First-principles data

Task: estimate the r2SCAN result for an In dangling bond (backed by two P and one O) with added OH near the interface of Al2O3 on In-terminated InP(001) (0.3 Å into the InP from interface 2, the lower cation-terminated (001) face of InP against Al2O3) (remark: one site in one model; shallow levels aren't counted; a lower structure may be missing; the passivant also bonds to other atoms).
Answer: charge state stable throughout the band gap of InP 0.00 e

Q: What does ωB97M-V//r2SCAN+rVV10 give for a neutral Sb atom on As's site in adsorbate-free GaAs(110) at an in-plane lattice strain of −3.0% (1.27 nm² cell) (remark: r2SCAN+rVV10 missed its lab check)?
A: The ΔE$_{seg}$(L6→L1, the top layer), negative for favourable segregation is -0.46 eV, the segregation energy from the sixth atomic layer to the second atomic layer, negative if favourable is -0.08 eV, the segregation energy, 6th atomic layer → 3rd atomic layer (negative = favourable) is -0.11 eV and the energy of the atom in the fourth layer relative to the sixth layer is -0.01 eV.